Computed values

At the HSE06 on r2SCAN+rVV10 geometries level, a 4-layer stack of WSi2N4 in AbBcBbA CaAbAaC AbBcBbA BcCaCcB stacking (sites lettered from the bottom, anions in capitals) (remark: not checked against measurements) shows a CBM weight on layer 1 from the bottom of 0.00 %, a CBM weight on layer 2 from the bottom of 0.00 %, a CBM weight on layer 3 from the bottom of 0.00 % and a CBM weight on layer 4 from the bottom of 100 %.